First-principles data

At the DFT (r2SCAN) level, AuI2Br [P-1] shows an electronic dielectric constant of 11.76.
According to DFT (r2SCAN), cubic calcium zirconium hexafluoride has an electronic dielectric constant of 1.90, a lowest Γ-point optical vibrational wavenumber of 18 1/cm and a highest optical phonon frequency for q → 0 including the nonanalytic term of 629 1/cm.
According to DFT (r2SCAN), LiLa(CN2)2 [P21/m] has an electronic dielectric constant of 3.89, a lowest Γ-point optical vibrational wavenumber of 74 1/cm and a highest optical phonon frequency for q → 0 including the nonanalytic term of 2226 1/cm.
According to PBEsol+U, tetragonal spinel MnV2O4 [I41/a] has an electronic dielectric constant of 5.79, a lowest Γ-point optical vibrational wavenumber of 158 1/cm and a highest optical phonon frequency for q → 0 including the nonanalytic term of 660 1/cm.
According to PBE+U+D3, InVCl3 [P63/mmc] has an electronic dielectric constant of 4.17, a lowest Γ-point optical vibrational wavenumber of -38 1/cm and a highest optical phonon frequency for q → 0 including the nonanalytic term of 315 1/cm.
At the DFT (r2SCAN) level, CaGeF6 [Pna21] shows an electronic dielectric constant of 1.99, a lowest Γ-point optical vibrational wavenumber of 15 1/cm and a highest optical phonon frequency for q → 0 including the nonanalytic term of 676 1/cm.
At the DFT (r2SCAN) level, CuC4N3 [C2/c] shows an electronic dielectric constant of 3.83.
According to DFT (r2SCAN), SnP4F2 [Pm] has an electronic dielectric constant of 8.58.
According to hybrid DFT (HSE06), BeSiO3 [Aem2] has an electronic dielectric constant of 2.49, a lowest Γ-point optical vibrational wavenumber of 133 1/cm and a highest optical phonon frequency for q → 0 including the nonanalytic term of 1211 1/cm.
According to PBE+U, Ni7O8 [Fm-3m] has an electronic dielectric constant of 5.77, a lowest Γ-point optical vibrational wavenumber of 150 1/cm and a highest optical phonon frequency for q → 0 including the nonanalytic term of 609 1/cm.
According to DFT (r2SCAN), strontium metatantalate [P4/mmm] has an electronic dielectric constant of 4.71, a lowest Γ-point optical vibrational wavenumber of 64 1/cm and a highest optical phonon frequency for q → 0 including the nonanalytic term of 993 1/cm.
At the DFT (r2SCAN) level, Be(BF4)F [P31c] shows an electronic dielectric constant of 1.54, a lowest Γ-point optical vibrational wavenumber of 15 1/cm and a highest optical phonon frequency for q → 0 including the nonanalytic term of 1399 1/cm.
According to DFT (r2SCAN), ScC2O4Br3 [C2/m] has an electronic dielectric constant of 2.90.
According to PBE+U, α-Sr2CrO4 has an electronic dielectric constant of 6.00, a lowest Γ-point optical vibrational wavenumber of 113 1/cm and a highest optical phonon frequency for q → 0 including the nonanalytic term of 738 1/cm.